Calculated properties

HfZn3Ga3 in P4/mmm, (112) facet
functional: r2SCAN
workfunction: 4.16 eV